First-principles data

## tetrabasic lead sulfate (Pb5O4(SO4)), Cu(i)
hybrid DFT (HSE06) results
transition level above valence band (+2/+1): 0.83 eV
transition level below conduction band (+2/+1): 2.61 eV
transition level above valence band (+1/0): 2.87 eV
transition level below conduction band (+1/0): 0.57 eV
transition level above valence band (0/-1): 2.90 eV
transition level below conduction band (0/-1): 0.55 eV

## Ba2Zn3As2O2(101) surface [I4/mmm, No. 139], As-terminated, with Zn beneath, from the bulk band edges
DFT (r2SCAN) results
electron affinity: 3.17 eV

## Y6GaTe5(010) surface [C2/m, No. 12], Te-terminated, with Te and 2 Y beneath
r2SCAN+rVV10 results
surface energy: 0.85 J/m²

## B2 FeRh, dilute-limit Pd incorporation
DFT (r2SCAN) results
remark: it replaces Fe; with a chemical potential of -0.46 eV for the replaced atom
heat of solution from its element: -0.06 eV

## CuIn2PSe2 [I-4m2], (116) surface, ending in Se over CuIn2P
r2SCAN+rVV10 results
outer atoms move out from slab middle (Se): 0.04 Å

## ScPtZn [Cmcm, No. 63], dilute-limit Mn incorporation
DFT (r2SCAN) results
remark: it replaces Sc; with a chemical potential of -1.69 eV for the replaced atom
heat of solution from its element: -0.08 eV

## NiTa3S6 [P6322], (10-11) surface, ending in S over S, Ta, S, S, Ta, S, S, Ta, S and Ni
DFT (r2SCAN) results
work function: 5.21 eV

## wurtzite AlN [P63mc], Ge on Al's site next to Ge on Al's site
hybrid DFT (HSE06) results
remark: the host may rearrange around Ge_Al–Ge_Al(-2); shallow levels aren't counted
lowest stable charge: -2 e